{"formula": "α-cristobalite SiO2(101) with 4.9 F per nm²", "case": "etch step (*O)SiF3 + Cl(g) → *O• + SiClF3(g) (Cl• breaking the last Si-O back bond, from the Si side; once the site has reacted with 2 HF), 1.63 nm² cell", "xc": "rev-vdW-DF2//r2SCAN+rVV10", "remark": "r2SCAN+rVV10 missed its lab check on barriers; semilocal DFT tends to lower or remove radicals' barriers; without the halogen atom's spin-orbit coupling", "ETS − E_separated reactants [eV]": 0.93}